First-principles data

compound & space group & system & theory & WF [eV] \\
\hline
Mo$_2$Si (101) & I4/mcm & - & r2SCAN & 4.28 \\
Sc2CrCo3 & P63/mmc & (10-10) surface & r2SCAN+rVV10 & 3.38 \\
β-Nb$_2$C (11$\bar{2}$2) & P$\bar{3}$1m & - & r2SCAN & 3.68 \\
AcVGe$_3$ (11$\bar{2}$0) & P6$_3$/mmc & - & PBEsol & 4.14 \\
Nb$_3$SiC (150) & Cmcm & - & r2SCAN & 4.03 \\
TmFePd$_6$ (113) & P4/mmm & - & r2SCAN & 4.38 \\
Nb$_4$CrC$_4$ (130) & I4/m & - & r2SCAN & 3.78 \\
Co$_3$Ni$_4$Pt (101) & P4/mmm & - & LDA & 5.11 \\
Nb$_6$VGe (312) & Pm$\bar{3}$ & - & r2SCAN & 3.74 \\
B20 MnSi (110) & - & - & r2SCAN & 4.93 \\
LaGaAl (10$\bar{1}$2) & P6$_3$/mmc & - & r2SCAN & 3.66 \\
YCoSi$_2$ (10$\bar{1}$7) & R$\bar{3}$m & no spin & r2SCAN & 3.83 \\